NbAg (space group P63/mmc) (on the lattice of NbCu) was studied in DFT-PBEsol (remark: doubtful), where its average DOS within approximately ±0.2 eV of the Fermi level equals 0.565 states/eV per atom.
Within DFT-PBEsol, ordered Si₀.₅Ge₀.₂Sn₀.₃ (space group No. 160) (under an applied pressure of 1.5 GPa) (remark: doubtful) is found to have an average DOS within approximately ±0.2 eV of the Fermi level of 0.139 states/eV per atom.